Relaxed structures from a DFT study of interstitial Co in Ga3AlP4 (P-43m)

They can include metastable forms and reference structures, such as a clean host or a free molecule. Learned potentials proposed many of the starting structures, and made any amorphous part.

A periodic cell (Al6CoGa18P24, net moment 1 μB), relaxed in HSE06:
49
Lattice="-5.4595 -5.4595 5.4595 -5.4595 5.4595 5.4595 -5.4595 0 -10.9189" pbc="T T T"
P -6.817 1.355 -6.825
Ga -8.187 -2.704 -5.462
Al -5.456 0 -5.455
Ga -8.186 2.705 -5.463
P -9.558 -4.084 -4.079
P -6.817 -1.36 -4.091
P -9.557 1.357 -4.097
Ga -10.909 2.744 -2.753
Ga -10.925 -2.715 -2.709
Ga -8.194 -0.004 -2.727
Ga -2.72 -0.002 -2.729
Ga -5.441 2.707 -2.711
P -6.816 -4.087 -1.36
P -9.56 -1.356 -1.352
P -4.092 -1.364 -1.369
P -12.275 1.375 -1.385
P -6.825 1.354 -1.359
P -9.56 4.089 -1.358
Ga -8.189 -2.724 -0.001
Al -16.351 0.004 -0.007
Co -13.638 0.016 -0.003
Al -10.941 0.004 0.004
Al -5.457 -0.008 -0.002
Ga -8.192 2.723 -0.001
P -9.545 -4.099 1.362
P -12.275 -1.38 1.384
P -6.821 -1.364 1.366
P -9.562 1.362 1.361
P -4.088 1.355 1.354
P -6.825 4.097 1.353
Ga -5.459 -2.731 2.729
Ga -8.194 -0.001 2.723
Ga -2.721 -0.005 2.721
Ga -10.914 2.729 2.726
Ga -5.472 2.707 2.707
Ga -13.643 -0.002 2.766
P -6.811 -4.099 4.094
P -9.548 -1.362 4.102
P -4.097 -1.36 4.087
P -6.827 1.36 4.093
P -4.097 4.082 4.072
Ga -8.181 -2.737 5.454
Al -10.917 0.001 5.458
Al -5.458 0.001 5.452
Ga -8.184 2.735 5.455
P -6.814 -1.371 6.812
P -9.557 1.373 6.815
P -6.813 4.103 6.808
Ga -8.189 -0.002 8.147

A periodic cell (Al6CoGa18P24, charge -1), relaxed in HSE06 with forces of up to 0.22 eV/Å left:
49
Lattice="-5.4595 -5.4595 5.4595 -5.4595 5.4595 5.4595 -5.4595 0 -10.9189" pbc="T T T"
Ga -8.162 -0.011 -8.201
P -9.519 -1.37 -6.818
P -6.816 1.361 -6.827
Al -10.895 -0.014 -5.457
Al -5.443 0.007 -5.465
Ga -8.167 -2.728 -5.417
Ga -8.177 2.703 -5.447
P -9.614 -4.059 -4.059
P -12.269 -1.373 -4.104
P -6.804 -1.338 -4.084
P -9.562 1.361 -4.081
P -12.253 4.097 -4.113
Ga -10.907 -2.699 -2.693
Ga -5.457 -2.723 -2.728
Ga -8.187 0.006 -2.719
Ga -2.72 0.009 -2.737
Ga -10.923 2.735 -2.703
P -6.815 -4.081 -1.351
P -4.08 -1.358 -1.362
P -14.968 -1.349 -1.354
P -12.277 1.336 -1.385
P -6.812 1.369 -1.356
P -9.532 4.106 -1.365
P -9.552 -1.334 -1.331
Ga -8.182 -2.714 0.006
Al -16.319 0.022 0.014
Al -10.938 0.026 0.028
Al -5.445 0.006 0.004
Ga -8.182 2.738 0.002
Co -13.466 0.316 0.303
P -12.281 -1.382 1.349
P -9.549 -4.084 1.365
P -6.805 -1.355 1.375
P -9.541 1.377 1.375
P -4.077 1.367 1.364
P -6.81 4.103 1.361
Ga -10.92 -2.703 2.733
Ga -5.439 -2.724 2.742
Ga -13.64 0.037 2.732
Ga -8.174 0.014 2.734
Ga -5.436 2.745 2.742
P -6.8 -4.106 4.09
P -9.536 -1.353 4.104
P -6.8 1.363 4.104
Ga -8.162 -2.738 5.453
Al -10.911 0.014 5.457
Ga -8.169 2.735 5.463
P -9.552 1.375 6.817
Ga -8.167 0.009 8.163

A periodic cell (Al6CoGa18P24, charge +3, net moment 4 μB), relaxed in HSE06:
49
Lattice="-5.4595 -5.4595 5.4595 -5.4595 5.4595 5.4595 -5.4595 0 -10.9189" pbc="T T T"
P -6.817 1.323 -6.854
Ga -8.199 -2.628 -5.48
Al -5.465 -0.012 -5.459
Ga -8.196 2.607 -5.473
P -9.573 -4.11 -4.11
P -6.812 -1.374 -4.091
P -9.576 1.322 -4.093
Ga -10.865 2.782 -2.803
Ga -10.987 -2.675 -2.686
Ga -8.173 -0.013 -2.738
Ga -2.758 -0.026 -2.738
Ga -5.382 2.651 -2.678
P -9.522 -1.393 -1.39
P -4.115 -1.368 -1.374
P -12.284 1.35 -1.374
P -6.836 1.359 -1.38
P -9.57 4.067 -1.345
Ga -8.175 -2.743 -0.001
Co -13.665 -0.007 -0.017
Al -10.822 -0.014 -0.021
Al -5.471 -0.01 -0.015
Al -0.119 -0.013 -0.006
Ga -8.18 2.708 -0.007
P -9.551 -4.105 1.331
P -12.288 -1.374 1.347
P -6.822 -1.37 1.346
P -4.1 1.357 1.349
P -1.417 -1.397 1.364
P -9.542 1.364 1.367
P -6.84 4.107 1.352
Ga -5.554 2.648 2.645
Ga -5.486 -2.743 2.706
Ga -8.18 -0.027 2.707
Ga -2.763 -0.009 2.71
Ga -10.91 2.714 2.723
Ga -13.645 -0.017 2.828
P -6.855 -4.096 4.063
P -9.557 -1.353 4.08
P -4.128 -1.369 4.062
P -12.27 1.366 4.09
P -6.846 1.354 4.099
P -4.111 4.086 4.087
Ga -8.216 -2.75 5.436
Al -10.928 -0.017 5.445
Al -5.473 -0.011 5.432
Ga -8.222 2.715 5.431
P -6.829 -1.39 6.777
P -9.588 1.366 6.8
Ga -8.207 -0.01 8.061

A periodic cell (Al6CoGa18P24, charge -3), relaxed in HSE06 with forces of up to 0.11 eV/Å left:
49
Lattice="-5.4595 -5.4595 5.4595 -5.4595 5.4595 5.4595 -5.4595 0 -10.9189" pbc="T T T"
Ga -8.161 -0.011 -8.192
P -6.818 1.373 -6.832
Ga -8.183 -2.714 -5.464
Al -5.462 0.001 -5.483
Ga -8.184 2.756 -5.467
Al -10.908 0.001 -5.44
P -9.556 -4.054 -4.102
P -12.285 -1.336 -4.075
P -6.815 -1.34 -4.092
P -4.08 1.343 -4.092
P -9.549 1.373 -4.096
Ga -10.911 -2.69 -2.716
Ga -13.65 0.01 -2.69
Ga -8.212 -0.009 -2.732
Ga -2.704 -0.002 -2.729
Ga -5.465 2.682 -2.716
Ga -10.922 2.763 -2.748
P -4.083 -1.384 -1.366
P -12.274 1.398 -1.369
P -9.547 4.125 -1.392
P -9.571 -1.337 -1.332
P -6.83 1.337 -1.346
Ga -8.195 -2.746 -0.008
Al -16.299 0.008 -0.004
Co -13.634 0.004 0.005
Al -10.987 0.006 0.002
Al -5.455 -0.013 -0.003
Ga -8.204 2.722 -0.017
P -1.343 -1.338 1.33
P -4.087 1.338 1.347
P -6.816 4.059 1.346
P -12.268 -1.39 1.37
P -6.827 -1.382 1.358
P -9.572 1.363 1.356
Ga -5.466 -2.735 2.734
Ga -13.64 0.011 2.674
Ga -8.206 0.001 2.723
Ga -10.915 2.725 2.726
Ga -5.453 2.683 2.716
P -6.805 -4.099 4.107
P -9.554 -1.398 4.102
P -4.1 -1.343 4.088
P -6.837 1.341 4.094
P -12.278 1.364 4.085
P -4.101 4.072 4.085
Ga -8.174 -2.739 5.472
Al -10.916 0 5.456
Ga -8.181 2.713 5.465
P -9.564 1.367 6.832

A periodic cell (Al6CoGa18P24, charge -2, net moment 1 μB), relaxed in HSE06 with forces of up to 0.24 eV/Å left:
49
Lattice="-5.4595 -5.4595 5.4595 -5.4595 5.4595 5.4595 -5.4595 0 -10.9189" pbc="T T T"
P -6.845 1.387 -6.848
Ga -8.212 -2.714 -5.478
Al -5.469 0.018 -5.489
Ga -8.209 2.759 -5.47
P -9.587 -4.067 -4.119
P -6.854 -1.319 -4.13
P -9.58 1.376 -4.114
Ga -10.945 -2.702 -2.752
Ga -5.51 -2.704 -2.771
Ga -2.737 -0.001 -2.775
Ga -10.937 2.746 -2.751
Ga -5.486 2.716 -2.758
Ga -8.214 0.016 -2.735
P -9.611 -1.311 -1.374
P -4.118 -1.35 -1.406
P -12.307 1.391 -1.384
P -6.848 1.371 -1.368
P -9.569 4.127 -1.401
P -6.888 -4.04 -1.332
Ga -8.246 -2.671 -0.019
Al -10.958 0.047 0.025
Al -5.483 0.001 -0.032
Ga -8.221 2.767 -0.02
P -9.565 -4.094 1.338
P -6.834 -1.355 1.341
P -1.38 -1.351 1.331
P -9.534 1.369 1.339
P -4.114 1.371 1.339
P -6.814 4.118 1.321
P -12.281 -1.367 1.36
Co -11.194 0.336 2.525
Ga -5.474 -2.736 2.69
Ga -13.659 0.046 2.698
Ga -8.194 0.024 2.692
Ga -2.745 0.022 2.707
Ga -5.476 2.739 2.7
P -9.591 -1.335 4.033
P -6.838 -4.087 4.064
P -4.122 -1.357 4.067
P -6.833 1.385 4.082
Al -5.477 -5.431 5.433
Ga -8.222 -2.72 5.416
Al -10.958 0.039 5.37
Al -5.477 0.019 5.441
Ga -8.214 2.742 5.426
P -6.85 -1.352 6.792
P -9.573 1.368 6.778
Ga -8.206 0.032 8.162
P -9.575 -1.346 9.526

A periodic cell (Al6CoGa18P24, charge +4, net moment 5 μB), relaxed in HSE06:
49
Lattice="-5.4595 -5.4595 5.4595 -5.4595 5.4595 5.4595 -5.4595 0 -10.9189" pbc="T T T"
P -6.818 1.314 -6.857
P -9.552 4.093 -6.813
Ga -8.198 -2.607 -5.477
Ga -8.197 2.594 -5.476
Al -5.471 -0.007 -5.45
P -9.554 -4.14 -4.125
P -6.81 -1.38 -4.084
P -9.576 1.315 -4.088
Ga -10.848 2.8 -2.822
Ga -11.006 -2.661 -2.673
Ga -8.167 -0.009 -2.736
Ga -2.771 -0.022 -2.741
Ga -5.358 2.636 -2.651
P -9.511 -1.402 -1.397
P -4.116 -1.368 -1.375
P -12.303 1.322 -1.359
P -6.846 1.368 -1.375
P -9.579 4.064 -1.332
Ga -8.166 -2.744 0.002
Co -13.659 0.015 -0.016
Al -10.787 -0.021 -0.006
Al -5.472 -0.01 -0.015
Al -0.151 -0.021 -0.023
Ga -8.179 2.711 0.007
P -9.554 -4.097 1.323
P -12.311 -1.366 1.329
P -6.82 -1.371 1.347
P -4.092 1.363 1.344
P -1.429 -1.403 1.372
P -9.536 1.363 1.378
P -6.84 4.119 1.354
Ga -5.575 2.635 2.621
Ga -5.491 -2.746 2.704
Ga -8.165 -0.021 2.709
Ga -2.77 -0.005 2.71
Ga -10.906 2.713 2.726
Ga -13.646 -0.021 2.85
P -6.863 -4.097 4.053
P -4.131 -1.377 4.057
P -9.554 -1.338 4.078
P -12.265 1.368 4.088
P -6.842 1.362 4.108
Ga -8.216 -2.749 5.423
Al -10.929 -0.017 5.444
Al -5.467 -0.006 5.424
Ga -8.23 2.714 5.426
P -6.823 -1.391 6.763
P -9.593 1.365 6.801
Ga -8.21 -0.018 8.039

A periodic cell (Al6CoGa18P24, charge +2, net moment 3 μB), relaxed in DD-RSH-CAM:
49
Lattice="-5.4595 -5.4595 5.4595 -5.4595 5.4595 5.4595 -5.4595 0 -10.9189" pbc="T T T"
P -6.831 1.317 -6.841
Ga -8.202 -2.642 -5.472
Al -5.462 -0.007 -5.459
Ga -8.204 2.625 -5.47
P -9.608 -4.089 -4.088
P -6.805 -1.37 -4.101
P -9.572 1.312 -4.1
P -4.092 1.348 -4.128
Ga -10.862 2.776 -2.803
Ga -10.998 -2.688 -2.685
Ga -8.171 -0.016 -2.74
Ga -2.753 -0.02 -2.742
Ga -5.385 2.651 -2.679
P -9.53 -1.392 -1.39
P -4.11 -1.369 -1.373
P -6.832 1.348 -1.369
P -12.247 1.368 -1.397
P -9.569 4.076 -1.348
Ga -8.177 -2.744 -0.005
Co -13.663 -0.015 -0.004
Al -10.816 -0.009 -0.018
Al -5.47 -0.019 -0.016
Al -0.124 -0.014 -0.022
Ga -8.179 2.714 -0.006
P -6.826 -1.37 1.343
P -4.106 1.346 1.337
P -6.837 4.106 1.345
P -12.242 -1.394 1.366
P -1.408 -1.387 1.362
P -9.539 1.362 1.362
Ga -5.546 2.651 2.645
Ga -5.486 -2.74 2.708
Ga -8.183 -0.019 2.71
Ga -2.768 -0.013 2.713
Ga -10.907 2.72 2.719
Ga -13.641 -0.012 2.817
P -6.859 -4.094 4.065
P -9.558 -1.353 4.084
P -4.133 -1.368 4.071
P -12.262 1.366 4.094
P -6.843 1.35 4.097
P -4.158 4.067 4.067
Ga -8.219 -2.745 5.433
Al -10.926 -0.018 5.446
Al -5.48 -0.009 5.432
Ga -8.218 2.717 5.434
P -6.832 -1.385 6.78
P -9.588 1.365 6.798
Ga -8.206 -0.006 8.079

A periodic cell (Al6CoGa18P24, charge +1, net moment 2 μB), relaxed in DD-RSH-CAM with forces of up to 0.11 eV/Å left:
49
Lattice="-5.4595 -5.4595 5.4595 -5.4595 5.4595 5.4595 -5.4595 0 -10.9189" pbc="T T T"
P -9.567 -1.328 -6.799
P -6.822 1.374 -6.81
Ga -8.216 -2.719 -5.455
Ga -8.219 2.743 -5.465
Al -5.553 -0.05 -5.374
P -9.583 -4.074 -4.07
P -9.576 1.391 -4.082
P -6.888 -1.384 -4.038
Ga -11.036 -2.619 -2.807
Ga -5.467 -2.714 -2.709
Ga -8.217 0.036 -2.708
Ga -2.733 0.011 -2.726
Ga -10.947 2.767 -2.731
Co -9.57 -4.056 -1.374
P -6.856 -4.074 -1.351
P -9.575 -1.356 -1.354
P -4.115 -1.331 -1.356
P -12.292 1.389 -1.356
P -6.841 1.393 -1.35
P -9.585 4.143 -1.347
Al -10.923 0.036 -0.006
Al -0.027 0.018 0.019
Al -5.454 0.05 0
Ga -8.2 2.768 0.016
Ga -8.12 -2.621 0.1
P -12.248 -1.385 1.318
P -9.572 -4.086 1.35
P -6.783 -1.279 1.424
P -1.387 -1.341 1.362
P -9.575 1.391 1.365
P -4.104 1.393 1.379
P -6.831 4.114 1.376
Ga -10.924 -2.719 2.742
Ga -13.588 -0.064 2.658
Ga -2.741 0.011 2.729
Ga -5.47 2.755 2.743
Ga -5.46 -2.712 2.764
Ga -8.219 0.047 2.757
P -6.837 -4.078 4.109
P -9.588 -1.329 4.102
P -6.842 1.403 4.106
Ga -8.226 -2.714 5.445
Al -10.952 0.018 5.475
Al -5.471 0.053 5.452
Ga -8.216 2.755 5.466
P -6.898 -1.276 6.776
P -9.593 1.393 6.82
Ga -8.235 0.051 8.207
P -9.578 -1.33 9.572

A periodic cell (Al6CoGa18P24, net moment 1 μB), relaxed in DD-RSH-CAM:
49
Lattice="-5.4595 -5.4595 5.4595 -5.4595 5.4595 5.4595 -5.4595 0 -10.9189" pbc="T T T"
P -6.81 1.345 -6.834
Ga -8.187 -2.663 -5.463
Al -5.45 0.002 -5.465
Ga -8.187 2.674 -5.463
P -9.583 -4.071 -4.063
P -6.798 -1.348 -4.097
P -9.563 1.346 -4.089
Ga -10.879 2.786 -2.766
Ga -10.955 -2.673 -2.698
Ga -8.181 -0.009 -2.732
Ga -2.718 -0.007 -2.735
Ga -5.412 2.671 -2.7
P -9.542 -1.358 -1.354
P -4.089 -1.359 -1.365
P -6.82 1.346 -1.355
P -12.247 1.387 -1.401
P -9.547 4.099 -1.352
Ga -8.175 -2.734 -0.002
Co -13.641 0.012 -0.002
Al -10.877 0.004 0
Al -5.457 -0.01 -0.002
Al -0.036 0.006 -0.002
Ga -8.173 2.725 -0.002
P -9.537 -4.109 1.35
P -1.372 -1.36 1.35
P -12.242 -1.39 1.39
P -6.824 -1.36 1.361
P -4.093 1.347 1.352
P -9.542 1.37 1.362
P -6.811 4.092 1.356
Ga -5.472 -2.727 2.73
Ga -8.194 -0.005 2.728
Ga -2.732 -0.01 2.726
Ga -10.901 2.734 2.725
Ga -5.501 2.669 2.696
Ga -13.63 0.004 2.789
P -6.832 -4.091 4.094
P -9.558 -1.366 4.098
P -4.116 -1.349 4.093
P -6.835 1.349 4.108
P -12.25 1.376 4.104
P -4.131 4.071 4.067
Ga -8.2 -2.736 5.456
Al -10.916 -0.005 5.457
Al -5.464 0.002 5.462
Ga -8.199 2.725 5.455
P -6.827 -1.362 6.808
P -9.583 1.376 6.811
Ga -8.203 0.004 8.124

A periodic cell (Al6CoGa18P24, charge +3, net moment 4 μB), relaxed in DD-RSH-CAM with forces of up to 0.11 eV/Å left:
49
Lattice="-5.4595 -5.4595 5.4595 -5.4595 5.4595 5.4595 -5.4595 0 -10.9189" pbc="T T T"
P -6.823 1.322 -6.847
Ga -8.198 -2.641 -5.477
Al -5.464 -0.014 -5.464
Ga -8.197 2.619 -5.475
P -9.608 -4.083 -4.087
P -6.81 -1.363 -4.095
P -9.571 1.321 -4.102
P -4.093 1.35 -4.128
Ga -10.857 2.785 -2.811
Ga -10.996 -2.674 -2.678
Ga -8.175 -0.015 -2.733
Ga -2.754 -0.033 -2.743
Ga -5.376 2.648 -2.671
P -9.529 -1.387 -1.38
P -4.115 -1.366 -1.372
P -12.248 1.377 -1.398
P -6.829 1.351 -1.372
P -9.569 4.079 -1.349
Ga -8.176 -2.748 -0.003
Co -13.663 -0.007 -0.016
Al -10.825 -0.011 -0.018
Al -5.47 -0.018 -0.014
Al -0.117 -0.012 -0.008
Ga -8.184 2.708 -0.016
P -6.822 -1.367 1.345
P -4.108 1.35 1.342
P -6.842 4.108 1.338
P -12.248 -1.394 1.37
P -1.412 -1.389 1.354
P -9.54 1.367 1.366
Ga -5.56 2.646 2.639
Ga -5.482 -2.749 2.707
Ga -8.186 -0.034 2.712
Ga -2.762 -0.013 2.705
Ga -10.915 2.709 2.723
Ga -13.645 -0.014 2.818
P -6.857 -4.094 4.065
P -9.555 -1.352 4.094
P -4.129 -1.361 4.066
P -6.846 1.349 4.098
P -12.269 1.363 4.095
P -4.151 4.066 4.062
Ga -8.212 -2.751 5.445
Al -10.927 -0.016 5.447
Al -5.474 -0.014 5.436
Ga -8.221 2.709 5.433
P -6.829 -1.38 6.779
P -9.587 1.363 6.797
Ga -8.208 -0.011 8.071

A periodic cell (Al6CoGa18P24, charge -3), relaxed in DD-RSH-CAM:
49
Lattice="-5.4595 -5.4595 5.4595 -5.4595 5.4595 5.4595 -5.4595 0 -10.9189" pbc="T T T"
P -6.809 1.339 -6.838
Al -10.907 -5.445 -5.466
Ga -8.187 -2.695 -5.462
Al -5.446 0.002 -5.475
Ga -8.185 2.656 -5.463
Al -10.927 0.002 -5.447
P -9.591 -4.05 -4.079
P -12.291 -1.34 -4.084
P -6.801 -1.341 -4.1
P -9.562 1.338 -4.086
P -4.075 1.345 -4.102
Ga -10.892 2.767 -2.767
Ga -10.94 -2.686 -2.695
Ga -8.191 -0.012 -2.725
Ga -2.707 -0.004 -2.729
Ga -5.431 2.666 -2.698
P -4.088 -1.36 -1.364
P -12.246 1.405 -1.387
P -9.542 4.121 -1.38
P -9.561 -1.347 -1.338
P -6.821 1.341 -1.344
Ga -8.186 -2.733 -0.005
Co -13.639 0.006 0.006
Al -10.926 0.012 0.005
Al -5.456 -0.013 -0.002
Ga -8.189 2.732 -0.013
P -4.09 1.339 1.34
P -6.81 4.086 1.347
P -12.248 -1.423 1.362
P -6.826 -1.359 1.36
P -9.56 1.373 1.354
Ga -5.47 -2.724 2.731
Ga -13.627 0.017 2.716
Ga -8.205 0 2.723
Ga -2.72 -0.013 2.722
Ga -10.906 2.735 2.724
Ga -5.478 2.668 2.693
P -6.816 -4.087 4.102
P -9.563 -1.37 4.107
P -4.115 -1.341 4.096
P -6.836 1.346 4.098
P -12.264 1.374 4.091
P -4.122 4.044 4.095
Ga -8.186 -2.728 5.465
Al -10.918 0.005 5.457
Ga -8.185 2.728 5.459
P -9.573 1.377 6.821
P -6.81 4.111 6.797
Ga -8.206 0.017 8.19

A periodic cell (Al6CoGa18P24, charge -2, net moment 1 μB), relaxed in DD-RSH-CAM with forces of up to 0.16 eV/Å left:
49
Lattice="-5.4595 -5.4595 5.4595 -5.4595 5.4595 5.4595 -5.4595 0 -10.9189" pbc="T T T"
P -6.84 1.364 -6.868
Ga -8.222 -2.704 -5.498
Al -5.477 0.025 -5.491
Ga -8.252 2.68 -5.535
P -9.594 -4.058 -4.143
P -6.857 -1.314 -4.148
P -9.603 1.368 -4.127
Ga -10.955 -2.709 -2.764
Ga -5.483 -2.631 -2.765
Ga -8.223 0.021 -2.758
Ga -2.753 0.02 -2.763
Ga -10.952 2.743 -2.767
Ga -5.481 2.713 -2.763
P -6.885 -4.026 -1.361
P -9.61 -1.316 -1.396
P -4.119 -1.315 -1.372
P -12.316 1.393 -1.391
P -6.854 1.37 -1.39
P -9.596 4.127 -1.401
Ga -8.166 2.824 -0.075
Ga -8.263 -2.634 0
Al -10.952 0.036 -0.036
Al -5.497 0.025 -0.028
P -9.572 -4.088 1.322
P -12.336 -1.379 1.298
P -6.836 -1.337 1.338
P -1.382 -1.341 1.328
P -9.54 1.433 1.293
P -6.826 4.141 1.337
P -4.139 1.367 1.35
Ga -5.482 -2.717 2.711
Ga -13.716 0.021 2.68
Ga -8.163 0.028 2.708
Ga -2.758 0.014 2.698
Co -10.929 0.095 2.706
Ga -5.48 2.752 2.708
P -6.834 -4.091 4.07
P -9.555 -1.371 4.099
P -4.134 -1.338 4.074
P -6.841 1.403 4.089
Al -5.481 -5.439 5.432
Al -10.947 0.04 5.443
Al -5.498 0.019 5.433
Ga -8.216 2.755 5.437
Ga -8.185 -2.775 5.473
P -6.853 -1.346 6.792
P -9.58 1.393 6.797
Ga -8.217 0.022 8.161
P -9.583 -1.345 9.532

A periodic cell (Al6CoGa18P24, charge +4, net moment 3 μB), relaxed in DD-RSH-CAM with forces of up to 0.13 eV/Å left:
49
Lattice="-5.4595 -5.4595 5.4595 -5.4595 5.4595 5.4595 -5.4595 0 -10.9189" pbc="T T T"
P -6.823 1.32 -6.853
Ga -8.19 -2.639 -5.481
Al -5.468 -0.017 -5.469
Ga -8.191 2.605 -5.471
P -9.606 -4.102 -4.093
P -6.811 -1.359 -4.094
P -9.574 1.319 -4.092
P -4.109 1.352 -4.124
Ga -2.755 -0.023 -2.761
Ga -10.869 2.763 -2.799
Ga -10.968 -2.708 -2.698
Ga -8.166 -0.021 -2.732
Ga -5.408 2.671 -2.699
P -6.818 -4.09 -1.361
P -9.529 -1.393 -1.388
P -4.122 -1.359 -1.372
P -12.247 1.369 -1.391
P -6.83 1.356 -1.373
P -9.579 4.071 -1.346
Ga -8.173 -2.751 0.004
Co -13.649 -0.016 -0.025
Al -10.802 -0.018 -0.013
Al -5.461 -0.003 -0.011
Al -0.127 -0.016 -0.014
Ga -8.177 2.71 -0.017
P -6.831 -1.358 1.344
P -6.845 4.104 1.343
P -12.252 -1.388 1.373
P -9.541 1.374 1.37
P -4.113 1.362 1.355
Ga -5.481 -2.74 2.705
Ga -8.189 -0.026 2.712
Ga -2.76 -0.012 2.705
Ga -10.92 2.709 2.715
Ga -5.533 2.68 2.671
Ga -13.65 -0.016 2.824
P -6.861 -4.093 4.067
P -9.568 -1.355 4.093
P -4.132 -1.364 4.071
P -6.842 1.345 4.104
P -4.148 4.064 4.074
Ga -8.216 -2.742 5.434
Al -10.929 -0.011 5.441
Al -5.471 -0.017 5.439
Ga -8.218 2.717 5.416
P -6.821 -1.397 6.787
P -9.592 1.369 6.797
P -6.872 4.059 6.826
Ga -8.197 -0.007 8.055

A periodic cell (Al6CoGa18P24, charge +1, net moment 2 μB), relaxed in HSE06:
49
Lattice="-5.4595 -5.4595 5.4595 -5.4595 5.4595 5.4595 -5.4595 0 -10.9189" pbc="T T T"
P -6.84 1.359 -6.827
Ga -8.293 -2.666 -5.552
Ga -8.219 2.726 -5.475
Al -5.498 -0.002 -5.449
P -9.559 -4.12 -4.108
P -6.845 -1.399 -4.1
P -9.578 1.354 -4.104
P -4.118 1.356 -4.104
Ga -10.945 -2.753 -2.756
Ga -2.727 0.01 -2.75
Ga -5.388 -2.664 -2.655
Ga -8.205 -0.007 -2.75
Ga -10.956 2.696 -2.737
Ga -5.476 2.723 -2.731
P -9.533 -1.424 -1.417
P -6.849 1.35 -1.375
P -4.059 -1.327 -1.323
P -12.313 1.332 -1.348
P -9.622 4.042 -1.327
Al -10.868 -0.086 -0.08
Ga -8.198 -2.754 -0.005
Al -5.488 0.008 0.004
Ga -8.203 2.705 0.005
P -12.297 -1.357 1.348
P -6.851 -1.368 1.348
P -9.595 1.338 1.356
Co -12.309 1.357 1.37
P -4.119 1.36 1.36
P -6.844 4.078 1.357
Ga -5.496 -2.749 2.702
Ga -8.228 -0.034 2.733
Ga -2.736 0.007 2.706
Ga -5.481 2.717 2.722
Ga -13.741 -0.099 2.796
P -4.161 -1.325 4.042
P -6.829 -4.106 4.093
P -9.578 -1.389 4.096
P -12.296 1.345 4.071
P -6.857 1.351 4.067
P -4.122 4.072 4.087
Al -10.933 -0.025 5.448
Al -5.47 5.431 5.444
Ga -8.209 -2.749 5.451
Al -5.507 0.006 5.457
Ga -8.192 2.695 5.468
P -6.851 -1.378 6.816
P -9.578 1.348 6.817
P -6.837 4.077 6.82
Ga -8.231 -0.031 8.188

A periodic cell (Al6CoGa18P24, charge -1), relaxed in DD-RSH-CAM with forces of up to 0.13 eV/Å left:
49
Lattice="-5.4595 -5.4595 5.4595 -5.4595 5.4595 5.4595 -5.4595 0 -10.9189" pbc="T T T"
P -6.801 -1.352 -9.55
Ga -8.176 0.013 -8.183
P -9.545 -1.346 -6.806
P -6.8 1.35 -6.815
P -9.553 4.075 -6.812
Al -10.914 -5.429 -5.448
Ga -8.171 -2.702 -5.443
Al -10.91 0.018 -5.446
Al -5.426 0.01 -5.449
Ga -8.176 2.662 -5.449
P -9.595 -4.049 -4.075
P -12.267 -1.348 -4.084
P -6.789 -1.335 -4.087
P -9.549 1.348 -4.073
Ga -10.924 -2.696 -2.686
Ga -5.434 -2.691 -2.72
Ga -8.165 -0.001 -2.709
Ga -2.717 0.007 -2.727
Ga -10.882 2.755 -2.736
P -6.802 -4.072 -1.37
P -12.243 1.39 -1.377
P -9.529 4.12 -1.354
P -9.542 -1.338 -1.335
P -4.073 -1.34 -1.341
P -6.802 1.368 -1.349
Ga -8.171 -2.704 0.007
Co -13.619 0.025 0.046
Al -10.89 0.014 0.025
Al -5.449 0.006 0.006
Ga -8.163 2.761 0.002
P -9.534 -4.086 1.365
P -12.242 -1.39 1.371
P -6.801 -1.344 1.374
P -9.54 1.395 1.366
P -4.078 1.367 1.362
P -6.796 4.119 1.373
Ga -13.627 0.013 2.736
Ga -8.183 0.011 2.725
Ga -5.456 2.703 2.73
Ga -10.877 -2.715 2.763
Ga -5.448 -2.717 2.753
P -6.81 -4.087 4.105
P -9.535 -1.329 4.123
P -6.819 1.366 4.115
Ga -8.166 -2.722 5.471
Al -10.921 0.018 5.458
Ga -8.173 2.735 5.482
P -9.566 1.383 6.83
Ga -8.184 0.038 8.182

A periodic cell (Al6CoGa18P24, charge -1, net moment 2 μB), relaxed in DD-RSH-CAM with forces of up to 0.11 eV/Å left:
49
Lattice="-5.4595 -5.4595 5.4595 -5.4595 5.4595 5.4595 -5.4595 0 -10.9189" pbc="T T T"
Ga -8.171 0.004 -8.179
P -9.559 -1.332 -6.814
P -6.795 1.36 -6.819
Al -5.436 0.012 -5.456
Ga -8.178 2.698 -5.451
Al -10.922 -5.44 -5.442
Ga -8.171 -2.636 -5.445
Al -10.907 0.014 -5.442
P -6.784 -1.321 -4.078
P -9.554 1.359 -4.077
P -9.566 -4.043 -4.043
Ga -10.864 2.824 -2.756
Ga -5.43 -2.712 -2.72
Ga -10.95 -2.637 -2.685
Ga -8.179 -0.002 -2.716
Ga -2.698 0.013 -2.723
Ga -5.396 2.677 -2.682
P -4.075 -1.348 -1.357
P -12.23 1.409 -1.391
P -6.778 -4.068 -1.34
P -9.538 -1.343 -1.331
P -6.808 1.357 -1.344
P -9.525 4.121 -1.338
Ga -8.162 -2.722 0.015
Co -13.622 0.03 0.025
Al -10.873 0.017 0.011
Al -5.446 0.009 0.006
Ga -8.155 2.733 0.014
P -9.522 -4.1 1.364
P -12.225 -1.379 1.404
P -6.807 -1.35 1.371
P -1.357 -1.341 1.354
P -9.534 1.385 1.377
P -4.081 1.355 1.36
P -6.792 4.093 1.371
Ga -5.458 -2.719 2.742
Ga -8.186 0.01 2.736
Ga -5.486 2.659 2.711
Ga -13.614 0.015 2.797
P -6.807 -4.08 4.11
P -9.543 -1.36 4.116
P -6.834 1.356 4.121
P -4.122 4.086 4.072
Ga -8.185 -2.736 5.467
Al -10.905 0.01 5.47
Ga -8.189 2.731 5.466
P -6.819 -1.339 6.815
P -9.571 1.39 6.826
Ga -8.186 0.019 8.145
